First-principles data

| Compound | Space group | System | Functional | Remark | Energy ħω_pl of the lowest plasma resonance (highest-conductivity or mean polarisation) [eV] |
|---|---|---|---|---|---|
| PRhSc | Pnma, #62 | - | r²SCAN+rVV10, for the best-conducting or the mean polarisation | above a zero of ε1 at 0.79 eV that is too damped to count | 19.77 |
| AgIn2Sc | P4/mmm, #123 | - | r²SCAN, for the best-conducting or the mean polarisation | - | 11.80 |
| C2NbZr | R-3m, #166 | wavelength: 633, thickness: 10 | PBEsol, for the best-conducting or the mean polarisation | above a zero of ε1 at 1.63 eV that is too damped to count | 16.52 |
| Ti4ZnBi2 | I4/mcm | - | r²SCAN+rVV10, for the best-conducting or the mean polarisation | above a zero of ε1 at 0.60 eV that is too damped to count | 16.66 |
| Bi3GeSe6 | R3 | - | r²SCAN, for the best-conducting or the mean polarisation | above a zero of ε1 at 0.34 eV that is too damped to count | 17.31 |
| Ti4C3S | P63/mmc | - | r²SCAN+rVV10, for the best-conducting or the mean polarisation | above a zero of ε1 at 0.17 eV that is too damped to count | 12.30 |
| Au3Ta | P4/mmm, #123 | - | r²SCAN, for the best-conducting or the mean polarisation | above a zero of ε1 at 2.72 eV that is too damped to count | 11.76 |
| Te4Zr5 | I4/m, #87 | - | r²SCAN, for the best-conducting or the mean polarisation | above a zero of ε1 at 1.25 eV that is too damped to count | 17.90 |
| Ba4SbSn | I4mm, #107 | - | r²SCAN, for the best-conducting or the mean polarisation | above a zero of ε1 at 0.54 eV that is too damped to count | 8.73 |
| BrSe4Sn4 | P-3m1, #164 | - | r²SCAN+rVV10, for the best-conducting or the mean polarisation | above a zero of ε1 at 0.83 eV that is too damped to count | 15.83 |
| CdPSb | R3m, #160 | - | r²SCAN, for the best-conducting or the mean polarisation | - | 14.36 |
| NbTe5 | Cmcm | - | r²SCAN, for the best-conducting or the mean polarisation | above a zero of ε1 at 1.41 eV that is too damped to count | 17.91 |
| CaGe2Ni2 | I4/mmm, #139 | wavelength: 633, thickness: 10 | PBEsol, for the best-conducting or the mean polarisation | above a zero of ε1 at 2.11 eV that is too damped to count | 15.50 |
| Ba10Ge7O3 | P-6m2 | - | r²SCAN+rVV10, for the best-conducting or the mean polarisation | above a zero of ε1 at 0.59 eV that is too damped to count | 9.04 |
| SbSc6Se5 | C2/m, #12 | wavelength: 633, thickness: 10 | PBEsol, for the best-conducting or the mean polarisation | above a zero of ε1 at 1.68 eV that is too damped to count | 17.47 |
| AgAl2Li2 | R-3m, #166 | - | r²SCAN, for the best-conducting or the mean polarisation | above a zero of ε1 at 1.41 eV that is too damped to count | 13.92 |